Formula	Space group	Case	Method	Remark	Result
amorphous oxide with a metal composition of In:Ga:Zn = 3:1:1	-	O atom (bonded to 2 In and 2 Zn at 2.00 to 2.21 Å), non-defective cell, melt-quench realization 4	LAK on r2SCAN geometries	such values missed their lab check; a learned potential made the glass	C_Q(¹⁷O) 2.30 MHz
perovskite SrTiO3 with 2 Y for Sr and 1 Sr vacancy in 8 formula units	-	lowest arrangement found, stress-free, space group Pmm2	r2SCAN+rVV10	not checked against measurements	O contribution to the valence band maximum 0.97; Ti-projected weight of the conduction band edge 0.95
α-quartz O<sub>2</sub>Si	-	complex formed by substitutional C on the O site and substitutional C on the Si site, charge +1, spin 1/2, about C1 symmetry, nucleus: Si with 3 O at 1.60 to 1.62 Å and 1 C at 1.93 Å, 1.93 Å from the atom with the most spin	r2SCAN on HSE06 geometries	-	spin density integrated over the atom's Voronoi cell 0.003 electrons
low-density a-InGaZnO<sub>4</sub> (5.53 g/cm³) with interstitial F	-	fluoride site in the -1 state, F–cation distances 2.13 Å (Zn), 2.16 Å (In), 2.38 Å (In), E<sub>F</sub> at the CB edge, vs. ½F<sub>2</sub>	r2SCAN meta-GGA	a learned potential made the glass; not checked against measurements; one site in one model	E<sub>form</sub>, charge state -1 -3.28 eV
Ta<sub>50</sub>C<sub>25</sub>N<sub>25</sub> (amorphous)	-	ISPIN = 1, neighbour if d<sub>ij</sub> < r<sub>i</sub> + r<sub>j</sub> + 0.45 Å (covalent radii)	r2SCAN meta-GGA	a learned potential made the glass	mean number of C neighbours of C 0.21; mean number of Ta nearest neighbours per C atom 5.48; mean number of Ta nearest neighbours per N atom 4.87; mean number of C nearest neighbours per Ta atom 2.74; mean number of N nearest neighbours per Ta atom 2.43; mean number of Ta neighbours of Ta 10.38
reaction IrH<sub>2</sub>F(g) + e⁻ → IrH<sub>2</sub>⁺(g) + F⁻(g) + e⁻	-	-	PBE0-D3(BJ)//ωB97X-D3(BJ)	not checked against measurements	thermodynamic threshold energy at 0 K 9.48 eV
Se-substitutional Ga in freestanding ML 2H-MoSe<sub>2</sub>	-	-	r2SCAN+rVV10 with spin–orbit coupling	such values missed their lab check	transition level ε(+1/0) measured from the VBM 0.04 eV; transition level ε(+1/0) measured down from the CBM 1.42 eV; ε(+1/0) − E<sub>vac</sub> -5.44 eV; transition level ε(0/−1) measured from the VBM 0.81 eV; transition level ε(0/−1) measured down from the CBM 0.66 eV; ε(0/-1) − E<sub>vac</sub> -4.67 eV
dual cation-doped m-HfO<sub>2</sub> (P21/c) with La on 12.5% and Ti on 6.25% of cation sites and charge-compensating vacancies on 3.12% of O sites	-	relaxed lattice parameters and positions (zero stress), one Hf<sub>26</sub>La<sub>4</sub>Ti<sub>2</sub>O<sub>62</sub> SQS, no configurational averaging	r2SCAN+rVV10	-	effective coordination number (ECN) of O 3.2; d<sub>mean</sub>(O), bond length 2.122 angstrom
F-covered amorphous HfO<sub>2</sub> (6.7 F atoms/nm²)	-	reaction Hf(hfac)2* + 2 F* → Hf vacancy + HfF2(hfac)2(g) at a top Hf atom (originally bonded to 5 F and 1 O), 1.19 nm² surface cell	HSE06-D3(BJ)//r2SCAN+rVV10	not checked against measurements; crowded by its periodic images; one patch of a glass that a learned potential made; the surface is metastable, as it has a lower form	energy cost of releasing the etch product from the surface into the gas phase 4.15 eV
gas-phase dissociation PCl2(SMe) → PCl(SMe) + Cl	-	-	B2GP-PLYP-D3(BJ)//ωB97X-D3(BJ)	not checked against measurements	dissociation energy at 0 K 3.23 eV
gas-phase oxidative addition MoCp2 + H2 → MoH2Cp2	-	-	ωB97M-V on a saddle from the learned potential OrbMol-v2	not checked against measurements; DFT didn't confirm this saddle	saddle-point electronic energy on the singlet PES relative to the reactant asymptote 34.2 kJ mol⁻¹
dissociative electron ionisation of an isolated TaFCl molecule giving neutral TaF, Cl⁺ and 2 outgoing electrons	-	-	ωB97M-V//ωB97X-D3(BJ)	not checked against measurements; a ground state's spin is unsure	thermodynamic threshold energy at 0 K 17.80 eV
Zr substituting for Ti in amorphous Ti<sub>42</sub>C<sub>17</sub>N<sub>41</sub>	-	average over sites	RPBE on r2SCAN geometries	not checked against measurements; a learned potential made the glass; sites were chosen for an easy hop of the host's atom	migration barrier into a neighboring Ti vacancy 0.97 eV
dissociative electron ionisation of an isolated RhI<sub>2</sub> molecule giving neutral RhI, I⁺ and 2 outgoing electrons	-	-	B2GP-PLYP-D3(BJ)//ωB97X-D3(BJ)	not checked against measurements; includes a large, rough spin-orbit shift; a ground state's spin is unsure	thermodynamic threshold energy at 0 K 12.11 eV
the gas-phase reaction GaBr3(CO) → GaBr3 + CO	-	-	PBE0-D3(BJ)	-	length of the Ga-C bond to the dissociating ligand before dissociation 2.308 angstrom; summed Wiberg-Mayer bond order to the departing ligand 0.41; relaxed force constant of the bond that breaks 27 N/m; sum of Bader atomic charges over the leaving ligand in the reactant 0.05 e; electronic dissociation energy to frozen fragments 41 kJ mol⁻¹
GeO<sub>2</sub>	No. 136	slip by [001] on (110), d = 0.70 Å between the atomic planes on either side of the cut	PBEsol on r2SCAN geometries	not checked against measurements	γ<sub>us</sub> (normal relaxation only) 2003 mJ/m²
Mo<sub>2</sub>N	No. 141	vacancy-mediated migration of Ru, substituting for Mo, as a complex with a vacant Mo site	optB86b-vdW on r2SCAN geometries	not checked against measurements; the host's order may not be its lowest; the perfect host can distort, which makes this less sure; may not be converged with the cell's size; the host rearranges differently round the pair and the lone vacancy	solute–vacancy binding energy (positive = attractive) 0.30 eV
Ti at the Σ9 (221)[1-10] symmetric tilt grain boundary in fcc Cu	-	substituting for Cu, 2.61 solute atoms per nm²	r2SCAN meta-GGA	-	closest Ti-Cu approach 2.40 angstrom; net Bader charge of the Ti solute atom 1.42 e; change in grain boundary normal expansion with respect to the clean boundary 0.08 angstrom
4H-CSi	-	substitutional F on the C site, at the k site of the C sublattice, magnetization 0 μB (charge state +3) and 1 μB (charge state +2), metastable geometry in charge state +3	r2SCAN + one-dimensional multiphonon theory with HSE06 coupling	one charge is never the lowest (negative U); the repulsion is overstated; such values missed their lab check badly, and real capture can be far faster	hole trapping cross-section at 300 K, direct multiphonon mechanism, trap charge +2 before capture 3.1e-20 cm²
S in fcc Ir (at the Σ3 (111)[1-10] coherent twin STGB)	-	taking the place of iridium atoms, 1.3 solute atoms per square nanometre	PBEsol + Landauer transport	the same calculation in r2SCAN missed its lab check on pure metals' clean boundaries; may not be converged	added area-specific resistance vs. the undoped boundary 0.115 fΩ m²; area-specific resistance 0.212 fΩ m²; average electron reflection coefficient 28.8 %; G/A (Landauer) 1.362 ×10¹⁵ S/m²
interstitial H in amorphous In-Zn oxide (In:Zn = 5:1)	-	-	HSE06 (relaxed in HSE06)	a learned potential made the glass; not checked against measurements	standard deviation among sites of the lowest single-hop oxygen-to-oxygen proton hopping barrier, charge state +1 0.28 eV
the gas-phase dissociative ionization e⁻ + CH2=CMeCOOMe → CH3OC(O)CCH2⁺ (rearranged) + CH3 + 2 e⁻	-	parent molecule: methyl methacrylate	CCSD(T)//ωB97X-D3(BJ)	-	thermodynamic threshold energy at 0 K 12.52 eV
gas-phase dissociation Pt(MeCp)Me2 → PtMe2 + MeCp	-	-	B2GP-PLYP-D3(BJ)//ωB97X-D3(BJ)	not checked against measurements	dissociation energy at 0 K 2.41 eV
free pair of neutral chromium and manganese atoms	-	CM-frame energies, classical scattering off the repulsive wall of the lowest electronic state found	scalar-relativistic LDA	not checked against measurements	MTCS at 100 eV 2.74 Å²; MTCS at 300 eV 1.75 Å²; MTCS at 1000 eV 0.986 Å²; MTCS at 3000 eV 0.508 Å²